{"compound": "monoclinic SnI₂", "space_group": "C2/m", "method": "r2SCAN+rVV10", "bulk over shear modulus": 2.23, "longitudinal sound speed [km/s]": 2.36, "transverse sound speed [km/s]": 1.25, "mean sound speed [km/s]": 1.40, "Debye temperature [K]": 123, "minimum lattice thermal conductivity [W/(m K)]": 0.24}
{"compound": "rhombohedral AgCSO₃F₃", "space_group": "R3̄", "method": "r2SCAN+rVV10", "bulk over shear modulus": 2.80, "longitudinal sound speed [km/s]": 2.70, "transverse sound speed [km/s]": 1.33, "mean sound speed [km/s]": 1.49, "Debye temperature [K]": 185, "minimum lattice thermal conductivity [W/(m K)]": 0.52}
{"compound": "tetragonal Sr₄Rh₃O₁₀", "space_group": "I4/mmm", "method": "DFT (r2SCAN)", "electrons per atom (filled shells, Rh 4d)": 6.9, "band centre from the Fermi level (filled shells, Rh 4d) [eV]": -3.97, "electrons per atom (filled shells, O 2p)": 5.1, "band centre from the Fermi level (filled shells, O 2p) [eV]": -3.51}
{"compound": "orthorhombic Al₅O₃N₃", "space_group": "Pmm2", "method": "GW (G0W0 from r2SCAN)", "theoretical band gap [eV]": 6.27}